Hg2AsCl [R3m, No. 160] | PBE+D3(BJ) (remark: without LO-TO splitting) | highest Γ-point phonon frequency 187 cm-1
tungsten oxide WO3 [Pm-3m, No. 221], uniaxial strain ε = +1.5% along [111] | PBE (remark: without LO-TO splitting) | highest Γ-point phonon frequency 567 cm-1